Calculated properties

Within r2SCAN meta-GGA, a Ga atom (bonded to 4 O; 2.40 Å from the defect) at interstitial H (charge -1; as H on metal; nearest metals Ga at 1.5 Å, Ga at 2.4 Å, Ga at 2.8 Å, Ga at 3.1 Å and Ga at 3.3 Å) in amorphous oxide with a metal composition of In:Ga:Zn = 2:3:1 (remark: not checked against measurements; a learned potential made the glass; usually not the lowest form at this charge; includes a lasting rearrangement of the glass; without the cell's charged background, about 0.2 eV higher per unit of positive charge; with the core hole its sign may differ) is found to have a Ga 1s BE shift (initial state only) vs. mean Ga BE of the defect-free film of -0.37 eV and a Ga 1s binding energy shift without final-state effects, relative to the same atom in the absence of the defect of -0.61 eV.
gaseous CoHCl2 (name: dichlorohydridocobalt) was studied in binary-encounter-Bethe (BEB) theory on Hartree-Fock orbitals with an ωB97M-V threshold (remark: not checked against measurements), where its total ionization cross section at an incident electron energy of 12 eV equals 0.0762 Å².
Within HSE06//r²SCAN+rVV10, the removal of one surface atom as SiO(g) on O/4H-SiC(11-20) at 0.9 O per nm², starting from the bare surface (1.07 nm² supercell) (remark: not checked against measurements; a rebuilt layer, which a real surface needn't reach; an upper bound; this coverage is unstable against its neighbours, or a lower structure was missed) is found to have a removal energy at the easiest site found, with any ligands taken from the surface of 5.02 eV.
Pd diffusion in bulk hcp Ru was studied in DFT (PBEsol) (remark: the same calculation in r2SCAN missed its lab check), where its energy of substitutional Pd above the most favourable Pd configuration there equals 0.00 eV and its energy of the Pd_Ru–V_Ru pair relative to the most stable Pd state there equals 2.83 eV.
the gas-phase oxidative addition Pt(CH2CHCH2)2 + CH4 → PtH(CH2CHCH2)2(CH3) was studied in CCSD(T)//ωB97X-D3(BJ) (remark: the same calculation in ωB97M-V missed its lab check on transition metals' reaction enthalpies; a species has a lower, rearranged form), where its heat of reaction ΔH at 298 K equals 104.5 kJ/mol.
Within r²SCAN with half a core hole, an O atom (neighbours In at 2.09 Å (which has 5 O), In at 2.10 Å (5 O), In at 2.13 Å (5 O), In at 2.26 Å (5 O); 2.72 Å from the defect) at an O vacancy (charge 0; the missing O was bonded to 3 In and 2 Zn; nearest metals In at 1.5 Å, In at 2.3 Å, In at 2.4 Å, Zn at 2.4 Å and Zn at 2.5 Å) in amorphous oxide with a metal composition of In:Ga:Zn = 4:1:1 (1 eV smearing, energy calibration from the experimental ZnO peak position) (remark: not checked against measurements; a learned potential made the glass) is found to have an O K-edge absorption intensity at the top of peak 1 of 3 (as a cross section) of 1.08 Mb, a σ_peak (O K-edge, 2nd of 3 peaks) of 1.08 Mb and a photoabsorption cross-section σ at the 3rd of 3 O K-edge peaks of 0.39 Mb.
Within ωB97X-D3(BJ), the product complex of the gas-phase ligand exchange WH3Cl3 + AlH3 → WH4Cl2 + AlH2Cl (singlet) is found to have an entropy relative to the separated reactants at 298 K and 1 bar of -150.7 J/(mol K), a r_W–Al (extra reactant–reactant bond) of 2.67 angstrom, a bond order (Mayer) of the additional W···Al bonding interaction between the reactants of 0.52, a r_W–H (extra reactant–reactant bond) of 1.77 angstrom, a bond order (Mayer) of the additional W···H bonding interaction between the reactants of 0.58 and a d(H–Al) of the shorter extra bond linking the two reactants of 1.78 angstrom.
Within optB88-vdW//rev-vdW-DF2, Ti(N(CH3)2)4 adsorbed on Si-terminated C54-TiSi2(111) precovered with 7.7 CH3 per nm² (supercell area of 1.82 nm²) (remark: the same calculation in rev-vdW-DF2 missed its lab check on clean surfaces; the surface itself rearranges; the clean surface was searched harder than the layer; it binds differently on the clean surface) is found to have a ΔΔE_ads vs. clean surface (positive = weaker binding) of 1.17 eV.
Within rev-vdW-DF2, the reaction Ni(iPr-dad)2* → Ni(CH3CH(CH3)NCHCHNC(CH3)CH3)(iPr-dad)* + H* on Al/Ni-terminated NiAl(110) precovered with 4.9 C2H5 per nm² (1.64 nm² cell, iPr-dad: 1,4-diisopropyl-1,4-diazabutadiene) (remark: the barrier may be too high, as the path starts above the reactants' lowest state) is found to have a d(C–H) at the transition state for the bond being cleaved of 1.86 angstrom, a magnitude of the imaginary vibrational wavenumber at the saddle point, slab kept rigid of 395 cm-1, a q_Bader(ads) at the TS of -0.05 e and a ZPE(TS) − ZPE(reactant state) of -0.21 eV.
Within r²SCAN-D4/SMD//B3LYP-D4, the breaking of the In-N bond in a cluster model of InN, In(NH₂)₂(NH₃)-NHIn(NH₂)₂(NH₃), by HF with H₃O⁺ participation in the aqueous phase (explicit solvation by 3 extra waters, 1 molar etchant in preassociated form, bond from metal to entering group formed first) (remark: this method missed its lab check; the change with temperature is unreliable; the metal has fewer neighbors than in many solids, so may react far more easily than its film; the metal may hold too few waters; ωB97M-V's barriers on metals are below measured ones; forms with a further bridge, which can be much lower, were left out) is found to have a log10(k_Eyring/s⁻¹) per bond at 80 °C with 1 mol/L pre-associated etchant of 0.4.
Within PBEsol on HSE06 geometries, interstitial O (charge 0; 1.1 Å into the amorphous SiO2 from the Si/SiO2 interface at the channel's upper face; nearest its centre are O at 0.0 Å, Si at 1.6 Å and Si at 1.6 Å) in a stack of HfO₂/SiO₂ gate stack on Si(001) (remark: atoms' shifts narrowly missed their lab check; one small model of the interface; atoms move off their sites) is found to have a defect-induced chemical shift of the silicon 2p binding energy (initial state, one atom, lower-valued of 2 environments at 1.6 Å from the defect centre) of -0.07 eV, an initial-state contribution to the defect-induced Si 2p binding-energy shift ΔE_B of an individual atom 1.6 Å from the defect center (algebraically higher of 2 distinct shifts at that distance) of -0.01 eV, a defect-induced chemical shift of the oxygen 1s binding energy (initial state, one atom, lower-valued of 2 environments at 2.5 Å from the defect centre) of -0.12 eV, an initial-state contribution to the defect-induced O 1s binding-energy shift ΔE_B of an individual atom 2.5 Å from the defect center (algebraically higher of 2 distinct shifts at that distance) of -0.06 eV, an initial-state O 1s binding energy shift due to the defect, for a single atom 2.6 Å from the defect centre of -0.04 eV and a mean defect-induced chemical shift of the oxygen 1s binding energy (initial state, 2 atoms at 2.7 Å from the defect centre) of 0.00 eV.
Within G0W0@ωB97X-D3(BJ)//ωB97X-D3(BJ), gaseous RhBr(CO)3 (name: bromotricarbonylrhodium) (remark: not checked against measurements) is found to have a binding energy of occupied level 7, counted from the highest, with levels of like energy grouped of 11.7 eV, a binding energy of occupied level 8, counted from the highest, with levels of like energy grouped of 15.4 eV, a binding energy of occupied level 9, counted from the highest, with levels of like energy grouped of 16.7 eV, a binding energy of occupied level 10, counted from the highest, with levels of like energy grouped of 17.2 eV, a binding energy of occupied level 11, counted from the highest, with levels of like energy grouped of 17.7 eV and a binding energy of occupied level 12, counted from the highest, with levels of like energy grouped of 19.9 eV.